Calculated properties

cubic Y2O3 (Ia-3), Ge on Y's site next to Hf on Y's site, in its lowest form at each charge | HSE06 (remark: not checked against measurements) | transition level ε(2-/-) measured from the VBM 5.10 eV | pressure coefficient of ε(-1/-2) − E<sub>V</sub> 26 meV/GPa | pressure coefficient of the depth of the (-1/-2) charge transition level below the conduction band edge 3 meV/GPa
zinc-blende Si<sub>0.5</sub>Ge<sub>0.5</sub>, antimony–fluorine complex (Sb<sub>Si</sub>–F<sub>i</sub>), an ordered alloy, charge 0, Cs symmetry, local vibrational mode: the 3rd highest of 5 found about its light atoms, in a phonon gap | HSE06 at r2SCAN's lattice (remark: its lab check passed, but had no case like this; the defect has a further local mode, which wasn't calculated) | harmonic frequency calculated in the 64-atom host supercell with one k-point 280 cm^-1
oxygen vacancy in amorphous In–Ga–Zn–O (In:Ga:Zn = 3:2:1) | HSE06 (remark: a learned potential made the glass; not checked against measurements; the RPA puts such levels lower in energy; some of its traps are shallow in r2SCAN, and may ionise in a larger cell; at some sites another trap is over 1 eV lower) | site-to-site standard deviation of the +2/0 thermodynamic transition level, allowing any energy-lowering hop in each charge state 0.25 eV
product adduct Pt(N(CH3)2)Cl(CO)2···Al(N(CH3)2)2Cl of the gas-phase ligand exchange between PtCl2(CO)2 and Al(N(CH3)2)3, singlet spin state | PW6B95-D3(BJ)//ωB97X-D3(BJ) (remark: not checked against measurements) | H(298 K) − ΣH(free reactants, 298 K) -150.5 kJ mol⁻¹
Ti<sub>60</sub>N<sub>15</sub>O<sub>25</sub> as a non-crystalline solid, melt-quenched | r2SCAN on PBEsol geometries (remark: a learned potential made the glass) | DOS at the Fermi level 0.57 states/(eV atom)
amorphous In-Ga-Zn oxide (In:Ga:Zn = 1:4:1), O atom (bonded to 1 In, 2 Ga and 1 Zn at 1.84 to 2.24 Å), defect-free, quenched sample 4 | r²SCAN (remark: such values missed their lab check; a learned potential made the glass) | ¹⁷O quadrupolar coupling constant C_Q 3.04 MHz | EFG asymmetry parameter η 0.62
α-MoTe<sub>2</sub>, bromine substitutional on tellurium, with the pure elements as reservoirs | rev-vdW-DF2 with HSE06 band edges (remark: not checked against measurements) | midgap formation energy 0.32 eV | q minimizing the formation energy E<sub>f</sub>(q) at E<sub>F</sub> = E<sub>g</sub>/2 above the VBM 1 e
amorphous ternary oxide containing gallium and zinc in a mole ratio of 2 to 1, Ga atom (bonded to 4 O; 3.76 Å from the defect) at an O vacancy holding one H (charge -1; as H on metal; the missing O was bonded to 2 Ga and 1 Zn; nearest metals Ga at 1.4 Å, Zn at 1.8 Å, Ga at 2.2 Å, Ga at 3.1 Å and Ga at 3.2 Å) | HSE06 on r2SCAN geometries (remark: such values missed their lab check; a learned potential made the glass; metals trap two of the electrons) | quadrupole interaction constant C_Q of the ⁷¹Ga nucleus -25.3 MHz